DFT results

## the reaction RhCp(CO)2(g) + 29/4 O2(g) → Rh(s) + 7 CO2(g) + 5/2 H2O(g)
rev-vdW-DF2 results
remark: this method missed its lab check, putting depositions too far uphill
reaction energy (electronic): -31.44 eV
reaction free energy at 200 °C with each gas at 1 bar: -31.64 eV
reaction free energy at 300 °C with each gas at 1 bar: -31.73 eV
reaction free energy at 400 °C with each gas at 1 bar: -31.83 eV

## the reaction Ni(Me-amd)2(g) + 4 HCOOH(g) → Ni(s) + 4 HCN(g) + 8 CO(g) + 11 H2(g), Me-amd: N,N'-dimethylacetamidinate
RPBE//rev-vdW-DF2 results
remark: this method missed its lab check, putting depositions too far uphill
reaction energy (electronic): 13.91 eV
reaction free energy at 200 °C with each gas at 1 bar: -0.84 eV
reaction free energy at 300 °C with each gas at 1 bar: -3.31 eV
reaction free energy at 400 °C with each gas at 1 bar: -5.78 eV